First-principles data

PBEsol on HSE06 geometries gives a Cu atom occupying a Ga lattice site (Cu_Ga) in wurtzite GaN (space group P63mc) (charge 0, spin 1, about Cs symmetry, nucleus: Ga with 4 N at 1.94 to 1.96 Å, 3.23 Å from the atom with the most spin) (remark: the sign means little, as η is near 1) a quadrupole coupling eQVzz/h of ⁶⁹Ga of 4.84 MHz.

r2SCAN on HSE06 geometries gives the W-vacancy pair (W_In–v_Zn) in indium gallium zinc oxide InGaZnO4 (space group P2/m) (Ga and Zn ordered in rows, charge +2, spin 1/2, on the In site with 6 O at a mean 2.19 Å, about C1 symmetry, nucleus: Ga with 4 O at 1.85 to 1.88 Å, 2.54 Å from the atom with the most spin) (remark: not fully relaxed) a quadrupole coupling eQVzz/h of ⁶⁹Ga of 13.4 MHz and a net spin on the atom (in its Voronoi cell) of -0.005 electrons.

r2SCAN on HSE06 geometries predicts that the F-vacancy pair (F_O–v_Ga) in monoclinic Ga2O3 (charge 0, spin 1, on the Ga site with 4 O at a mean 1.84 Å and the O site with 3 Ga at a mean 1.91 Å, about C1 symmetry, nucleus: Ga with 6 O at 1.89 to 2.03 Å, part of the defect, 3.69 Å from the atom with the most spin) has a quadrupole coupling eQVzz/h of ⁶⁹Ga of 17.0 MHz and a net spin on the atom (in its Voronoi cell) of -0.009 electrons.